Computed values

Q: What does PBEsol give for tetragonal HfVN<sub>2</sub> in P4/mmm (on the lattice of HfNbN2)?
A: The mean density of states in a window of roughly ±0.2 eV centred on E<sub>F</sub> is 0.766 states/eV per atom, the average Fermi velocity is 3.608 10⁵ m/s, the spin polarization P close to the Fermi level is 48.32 % and the largest atomic spin magnetic moment is 1.211 μ_B.

Task: estimate the rSCAN result for a freestanding sheet of Ti<sub>2</sub>S<sub>3</sub>Se (remark: doubtful).
Answer: mean density of states in a window of roughly ±0.2 eV centred on E<sub>F</sub> 0.129 states/eV per atom

Q: What does PBE give for cubic Co<sub>2</sub>CrSi in Fm-3m?
A: The mean density of states in a window of roughly ±0.2 eV centred on E<sub>F</sub> is 0.547 states/eV per atom, the average Fermi velocity is 1.982 10⁵ m/s, the spin polarization P close to the Fermi level is 99.80 %, the G<sub>H</sub> is 95.93 GPa, the Young's modulus (Voigt–Reuss–Hill average) is 252.1 GPa and the elastic tensor component C<sub>11</sub> is 293.2 GPa.

Task: estimate the PBEsol result for Se in Pmma (-0.75% biaxial strain in the (010) plane).
Answer: mean density of states in a window of roughly ±0.2 eV centred on E<sub>F</sub> 0.482 states/eV per atom and average in-plane normal stress (+ tensile, − compressive) -1.018 GPa

Task: estimate the WC result for tetragonal MnCoPt<sub>3</sub>Pd<sub>3</sub> in P-4m2 (-3.6% uniaxial strain along [001]).
Answer: mean density of states in a window of roughly ±0.2 eV centred on E<sub>F</sub> 1.237 states/eV per atom, spin polarization P close to the Fermi level -29.44 % and largest atomic spin magnetic moment 3.864 μ_B

Task: estimate the LAK result for diamond-structure Pb in Fd-3m.
Answer: mean density of states in a window of roughly ±0.2 eV centred on E<sub>F</sub> 0.309 states/eV per atom and average Fermi velocity 7.538 10⁵ m/s

Q: What does PBEsol give for monoclinic HfTiN<sub>2</sub> in C2/m (+1.5% biaxial strain in the (100) plane)?
A: The mean density of states in a window of roughly ±0.2 eV centred on E<sub>F</sub> is 0.395 states/eV per atom, the strain energy per atom is 7.024 meV atom⁻¹ and the average in-plane normal stress (+ tensile, − compressive) is 7.339 GPa.

Q: What does PBE give for trigonal InGaNSb in P3m1?
A: The mean density of states in a window of roughly ±0.2 eV centred on E<sub>F</sub> is 0.252 states/eV per atom.

Q: What does r2SCAN give for orthorhombic Ti<sub>3</sub>MoN<sub>2</sub> in Imm2 (-1.5% uniaxial strain along [001])?
A: The mean density of states in a window of roughly ±0.2 eV centred on E<sub>F</sub> is 0.633 states/eV per atom, the strain energy per atom is 1.312 meV atom⁻¹ and the stress along the uniaxial loading direction (positive for tension) is -2.292 GPa.

Task: estimate the LDA result for monoclinic PtPd<sub>2</sub>NiSi<sub>4</sub> in Pm (+2% biaxial strain in the (001) plane, other dimensions held).
Answer: mean density of states in a window of roughly ±0.2 eV centred on E<sub>F</sub> 0.270 states/eV per atom, strain energy per atom 12.65 meV atom⁻¹ and average in-plane normal stress (+ tensile, − compressive) 7.576 GPa

Task: estimate the optB88-vdW result for trigonal WZrS<sub>3</sub>Se in P3m1.
Answer: mean density of states in a window of roughly ±0.2 eV centred on E<sub>F</sub> 0.288 states/eV per atom

Task: estimate the rSCAN result for tetragonal antimony trioxide (Sb<sub>2</sub>O<sub>3</sub>) in P4<sub>2</sub>/mcm (on the lattice of Y2O3) (remark: doubtful).
Answer: mean density of states in a window of roughly ±0.2 eV centred on E<sub>F</sub> 0.081 states/eV per atom

Q: What does rev-vdW-DF2 give for monoclinic Zn<sub>2</sub>Si<sub>2</sub>S<sub>3</sub>Te<sub>3</sub> in C2/m (remark: doubtful)?
A: The mean density of states in a window of roughly ±0.2 eV centred on E<sub>F</sub> is 0.274 states/eV per atom.

Task: estimate the LDA result for rhombohedral CoAg<sub>2</sub>Cu in R3m (-3% uniaxial strain along [0001], other dimensions held).
Answer: mean density of states in a window of roughly ±0.2 eV centred on E<sub>F</sub> 0.776 states/eV per atom, average Fermi velocity 3.857 10⁵ m/s, spin polarization P close to the Fermi level -61.02 %, largest atomic spin magnetic moment 1.493 μ_B, strain energy per atom 10.99 meV atom⁻¹ and stress along the uniaxial loading direction (positive for tension) -9.108 GPa

Q: What does PBEsol give for orthorhombic palladium (Pd) in Cmcm?
A: The mean density of states in a window of roughly ±0.2 eV centred on E<sub>F</sub> is 1.646 states/eV per atom, the average Fermi velocity is 3.179 10⁵ m/s and the ΔE relative to I4/mmm is 123.4 meV atom⁻¹.

Task: estimate the revPBE result for PtPdGeSi in Pmc21.
Answer: mean density of states in a window of roughly ±0.2 eV centred on E<sub>F</sub> 0.247 states/eV per atom

Task: estimate the SCAN result for ScBP2 in C2/m.
Answer: mean density of states in a window of roughly ±0.2 eV centred on E<sub>F</sub> 0.265 states/eV per atom

Q: What does PBE give for orthorhombic Ta<sub>3</sub>Ge<sub>4</sub>Si<sub>2</sub> in C222 (-2% uniaxial strain along [001])?
A: The mean density of states in a window of roughly ±0.2 eV centred on E<sub>F</sub> is 0.350 states/eV per atom.

Q: What does LDA give for NbPt3 in Pm-3m?
A: The mean density of states in a window of roughly ±0.2 eV centred on E<sub>F</sub> is 1.310 states/eV per atom, the average Fermi velocity is 2.615 10⁵ m/s, the G<sub>H</sub> is 94.42 GPa, the Young's modulus (Voigt–Reuss–Hill average) is 256.0 GPa, the elastic tensor component C<sub>11</sub> is 403.8 GPa and the elastic tensor component C<sub>12</sub> is 240.9 GPa.

Task: estimate the r2SCAN result for orthorhombic cobalt aluminide (CoAl) in Pmm2 (started as Pm).
Answer: mean density of states in a window of roughly ±0.2 eV centred on E<sub>F</sub> 0.499 states/eV per atom, spin polarization P close to the Fermi level -34.60 % and largest atomic spin magnetic moment 1.682 μ_B

Task: estimate the RPBE result for Cu3Au-type MnNi<sub>3</sub>.
Answer: mean density of states in a window of roughly ±0.2 eV centred on E<sub>F</sub> 0.995 states/eV per atom, average Fermi velocity 2.670 10⁵ m/s, spin polarization P close to the Fermi level 6.34 % and largest atomic spin magnetic moment 3.170 μ_B
In the lab, it shows an ordered moment of 3.2 μB (for Mn, ordered alloy).

Task: estimate the r2SCAN result for rhombohedral TiVC<sub>2</sub> in R-3m (-1% biaxial strain in the (11-20) plane).
Answer: mean density of states in a window of roughly ±0.2 eV centred on E<sub>F</sub> 0.397 states/eV per atom, average Fermi velocity 4.326 10⁵ m/s, strain energy per atom 4.046 meV atom⁻¹ and average in-plane normal stress (+ tensile, − compressive) -6.757 GPa

Q: What does rev-vdW-DF2 give for LaTaP2Br2 in R-3m (remark: doubtful: it relaxed to a cell whose proportions differ from the given one's by over 8%)?
A: The mean density of states in a window of roughly ±0.2 eV centred on E<sub>F</sub> is 0.548 states/eV per atom.

Q: What does PBEsol give for trigonal PbHfNAs in P3m1?
A: The mean density of states in a window of roughly ±0.2 eV centred on E<sub>F</sub> is 0.372 states/eV per atom and the average Fermi velocity is 7.890 10⁵ m/s.

Task: estimate the optB86b-vdW result for ZrCoH3 in Cmcm.
Answer: mean density of states in a window of roughly ±0.2 eV centred on E<sub>F</sub> 0.426 states/eV per atom, spin polarization P close to the Fermi level 3.25 % and largest atomic spin magnetic moment 0.516 μ_B

Q: What does PBEsol give for PtPd2NiGe4 in Pm (-3% biaxial strain in the (001) plane)?
A: The mean density of states in a window of roughly ±0.2 eV centred on E<sub>F</sub> is 0.340 states/eV per atom, the strain energy per atom is 19.20 meV atom⁻¹ and the average in-plane normal stress (+ tensile, − compressive) is -6.904 GPa.

Task: estimate the r2SCAN result for rhombohedral ScTiCN in R3m.
Answer: mean density of states in a window of roughly ±0.2 eV centred on E<sub>F</sub> 0.090 states/eV per atom

Task: estimate the r2SCAN result for a freestanding sheet of vanadium disulfide (VS<sub>2</sub>).
Answer: mean density of states in a window of roughly ±0.2 eV centred on E<sub>F</sub> 0.311 states/eV per atom, spin polarization P close to the Fermi level -0.51 % and largest atomic spin magnetic moment 0.976 μ_B

Q: What does r2SCAN give for Ni4HfZrSi4 in Cmmm?
A: The mean density of states in a window of roughly ±0.2 eV centred on E<sub>F</sub> is 0.497 states/eV per atom.

Task: estimate the PBE result for CsCl-type MgLi.
Answer: mean density of states in a window of roughly ±0.2 eV centred on E<sub>F</sub> 0.412 states/eV per atom and average Fermi velocity 8.972 10⁵ m/s

Q: What does PBEsol give for A15 Ta<sub>3</sub>Ge?
A: The mean density of states in a window of roughly ±0.2 eV centred on E<sub>F</sub> is 1.095 states/eV per atom.

Task: estimate the PBEsol result for monoclinic Ge<sub>5</sub>C<sub>3</sub> in Cm.
Answer: mean density of states in a window of roughly ±0.2 eV centred on E<sub>F</sub> 0.122 states/eV per atom